{"compound": "Y2Sc2ZrP3", "space_group": "P212121, orthorhombic", "method": "r2SCAN+rVV10", "calculated density [g cm⁻³]": 4.69, "energy of cohesion [eV/atom]": 5.56, "D(E_F) [per eV per atom]": 0.633}
{"compound": "GaGeRuO6", "space_group": "P42nm, tetragonal", "method": "r²SCAN", "shear modulus [GPa]": 109, "modulus of elasticity in tension [GPa]": 283}
{"compound": "ZnMo2O6", "space_group": "P321, trigonal", "method": "r²SCAN", "net magnetic moment μ [Bohr magnetons per atom]": 0.2}
{"compound": "Co2Sn2Ge", "space_group": "P-6m2, hexagonal", "method": "r²SCAN", "calculated density [g cm⁻³]": 7.98, "energy above the convex hull of competing phases [meV per atom]": 179, "energy of cohesion [eV/atom]": 3.83, "D(E_F) [per eV per atom]": 0.54}
{"compound": "Al5As4P", "space_group": "P21", "method": "r2SCAN+rVV10", "net magnetic moment μ [Bohr magnetons per atom]": 0.0}
{"compound": "Ca3Fe4Sn13", "space_group": "Pm-3n", "method": "r²SCAN", "E_form [eV/atom]": -0.1}
{"compound": "SrV2O4Se2", "space_group": "P1, triclinic", "method": "r2SCAN+U", "volume per atom [Å³/atom]": 16}
{"compound": "wurtzite ZnSe", "space_group": "P63mc", "system": "light: 520, lifetime: 1, gap: G0W0, bands: semilocal", "method": "AMSET (on r2SCAN's bands)", "electron mobility (μ_e) of the cell's absorber [cm2/V·s]": 458.1, "hole mobility μ_p in the solar cell [cm2/V·s]": 29.1}
{"compound": "zeta-Ta4C3(10-17)", "space_group": "R-3m, rhombohedral", "method": "r²SCAN", "E_surf [J/m2]": 2.2}
{"compound": "BeP2S6", "space_group": "I-42d, tetragonal", "method": "r²SCAN", "calculated density [g cm⁻³]": 2.31, "energy above the convex hull of competing phases [meV per atom]": 11, "energy of cohesion [eV/atom]": 3.58}
{"compound": "LaNi2Au3Sb4", "space_group": "Cm, monoclinic", "method": "r2SCAN+rVV10", "E_form [eV/atom]": -0.4}
{"compound": "SrNd2Cu2O6", "space_group": "I4/mmm, tetragonal", "system": "double counting: following, kelvin: 600", "method": "PBEsol+DMFT at 600 K, paramagnetic", "remark": "4f moments left out", "largest screened local moment along one axis from paramagnetic DMFT [μB]": 0.80, "largest instantaneous local magnetic moment along one axis from DMFT [μB]": 0.91}